With GGA-PBEsol, we obtain for the band of the symmetric C-H stretch of CH3 bonded to C (one mode per cell) at the reacting site after the step Si-H* + Si(nPr)Cl3 → Si-Si(nPr)Cl2* + HCl on H-terminated Si(100)-(2×1) (one H per dimer atom) (A_cell = 1.2 nm²) (remark: the product may have lower forms) a harmonic wavenumber of 2941 1/cm.

Calculations on the band of the rock of CH3 bonded to Si (mixed with the antisymmetric Si-C stretch of CH3 bonded to Si; the 2nd highest in wavenumber of 3 such; 2 modes per cell) at the reacting site after the step SiMe3(NMe2) → SiMe3* + NMe2* on (-111)-oriented monoclinic HfO2 with a bare surface (A_cell = 1.3 nm²) with rev-vdW-DF2 (remark: such values missed their lab check in r2SCAN+rVV10; the product may have lower forms) yield a harmonic band position averaged over modes with intensities as weights of 739 1/cm.

Calculations on the band of the O-H stretch of weakly hydrogen-bonded OH bonded to Si (the higher in wavenumber of 2 such; one mode per cell) at the reacting site after the step Hf-O-H* + HfCl4 → Hf-O-HfCl3* + HCl (earlier: HfCl4 binds at O-H and loses Cl as HCl, then H2O replaces the grafted group's Cl with OH, releasing HCl (three times)) on α-cristobalite SiO2(101) surface with 4.9 single silanol groups per nm² (A_cell = 1.6 nm²) with GGA-PBEsol (remark: such values missed their lab check in r2SCAN+rVV10; the product may have lower forms) yield a harmonic wavenumber of 3548 1/cm.

Calculations on the band of the bend of NH bonded to two Si (mixed with the wag of NH2 bonded to Si; torsion of NH2 bonded to Si; the 3rd highest in wavenumber of 3 such; one mode per cell) at the reacting site after the step Mo(CO)6 → Mo(CO)5* + CO on β-Si3N4(0001) surface terminated with 6.0 NH2 and 6.0 NH per nm² (A_cell = 1.5 nm²) with r²SCAN+rVV10 (remark: such values missed their lab check in r2SCAN+rVV10; the product may have lower forms) yield a harmonic wavenumber of 715 1/cm and a harmonic frequency ω of the deuterated analog (D for H) of 508 1/cm.